{"formula": "K2CuFeC6N6", "sg": "C2/m", "xc": "DFT (r2SCAN)", "K 3p electron count per atom (filled states)": 6.0, "potassium 3p band centre (filled states only, valence band top at zero) [eV]": -13.02, "Cu 3d electron count per atom (filled states)": 9.2, "copper 3d band centre (filled states only, valence band top at zero) [eV]": -2.50, "Fe 3d electron count per atom (filled states)": 6.8, "iron 3d band centre (filled states only, valence band top at zero) [eV]": -1.57}
{"formula": "CaSrSiO4", "sg": "P21/m", "xc": "DFT (r2SCAN)", "Si 3p electron count per atom (filled states)": 0.9, "silicon 3p band centre (filled states only, valence band top at zero) [eV]": -3.45, "O 2p electron count per atom (filled states)": 5.3, "oxygen 2p band centre (filled states only, valence band top at zero) [eV]": -1.88}
{"formula": "HgAg2GeO4", "sg": "Fmm2", "xc": "DFT (r2SCAN)", "Ge 4p electron count per atom (filled states)": 1.0, "occupied Ge 4p band centre relative to EF [eV]": -4.75, "O 2p electron count per atom (filled states)": 5.1, "occupied O 2p band centre relative to EF [eV]": -3.34}
{"formula": "ZnIrY2", "sg": "Amm2", "xc": "DFT (r2SCAN)", "Y 4d electron count per atom (filled states)": 2.1, "occupied Y 4d band centre relative to EF [eV]": -2.08, "Ir 5d electron count per atom (filled states)": 8.2, "occupied Ir 5d band centre relative to EF [eV]": -2.43, "Zn 3d electron count per atom (filled states)": 9.9, "occupied Zn 3d band centre relative to EF [eV]": -7.48}
{"formula": "CrBi3O7", "sg": "C2221", "xc": "r²SCAN+U", "Bi 6s electron count per atom (filled states)": 1.7, "bismuth 6s band centre (filled states only, valence band top at zero) [eV]": -8.70, "Bi 6p electron count per atom (filled states)": 1.2, "bismuth 6p band centre (filled states only, valence band top at zero) [eV]": -4.55, "Cr 3d electron count per atom (filled states)": 4.0, "chromium 3d band centre (filled states only, valence band top at zero) [eV]": -2.67}
{"formula": "GdLuS3", "sg": "Cmcm", "xc": "DFT (r2SCAN)", "Gd 5d electron count per atom (filled states)": 1.8, "Gd 4f electron count per atom (filled states)": 7.1, "gadolinium 4f band centre (filled states only, valence band top at zero) [eV]": -4.86, "Lu 5d electron count per atom (filled states)": 1.9, "Lu 4f electron count per atom (filled states)": 14, "lutetium 4f band centre (filled states only, valence band top at zero) [eV]": -4.19}
{"formula": "Fe3CrV2P6O24", "sg": "P1", "xc": "r²SCAN+U", "P 3p electron count per atom (filled states)": 1.0, "phosphorus 3p band centre (filled states only, valence band top at zero) [eV]": -5.86, "O 2p electron count per atom (filled states)": 5.1, "oxygen 2p band centre (filled states only, valence band top at zero) [eV]": -3.66}
{"formula": "AuFe2Zr5", "sg": "I4/mcm", "xc": "DFT (r2SCAN)", "Zr 4d electron count per atom (filled states)": 3.2, "occupied Zr 4d band centre relative to EF [eV]": -1.76, "Fe 3d electron count per atom (filled states)": 6.8, "occupied Fe 3d band centre relative to EF [eV]": -2.24, "Au 5d electron count per atom (filled states)": 9.5, "occupied Au 5d band centre relative to EF [eV]": -5.41}
{"formula": "Al4GaZn7", "sg": "P-3m1", "xc": "DFT (r2SCAN)", "Al 3p electron count per atom (filled states)": 2.7, "occupied Al 3p band centre relative to EF [eV]": -4.58}
{"formula": "In2PtLa8", "sg": "C2/m", "xc": "DFT (r2SCAN)", "In 5s electron count per atom (filled states)": 1.1, "occupied In 5s band centre relative to EF [eV]": -5.38, "In 5p electron count per atom (filled states)": 2.1, "occupied In 5p band centre relative to EF [eV]": -1.40}
{"formula": "CrMn4Se8", "sg": "R-3m", "xc": "DFT (r2SCAN)", "Mn 3d electron count per atom (filled states)": 5.3, "occupied Mn 3d band centre relative to EF [eV]": -3.75, "Cr 3d electron count per atom (filled states)": 4.7, "occupied Cr 3d band centre relative to EF [eV]": -2.71, "Se 4p electron count per atom (filled states)": 4.6, "occupied Se 4p band centre relative to EF [eV]": -3.35}
{"formula": "InGa3Sn2", "sg": "Cmmm", "xc": "DFT (r2SCAN)", "In 5s electron count per atom (filled states)": 1.2, "occupied In 5s band centre relative to EF [eV]": -4.56, "In 5p electron count per atom (filled states)": 1.7, "occupied In 5p band centre relative to EF [eV]": -4.32, "Ga 4s electron count per atom (filled states)": 1.4, "occupied Ga 4s band centre relative to EF [eV]": -5.00}